DFT results

Compound & Space group & Method & Lowest photon energy with direct absorption coefficient α$_{dir}$ ≥ 1 μm⁻¹ [eV] & Calculated blueshift of the absorption onset from the bandgap [eV] & Lowest photon energy with direct absorption coefficient α$_{dir}$ ≥ 10 μm⁻¹ [eV] & α at 589 nm (direct transitions only) [per μm] & Photovoltaic efficiency limit of a 0.5 μm film from direct optical transitions [%] \\
\hline
CaMgP2Se6 & R3 & r²SCAN+rVV10 shifted to the HSE06 gap & 3.39 & 0.31 & 3.76 & 0.00 & 2.1 \\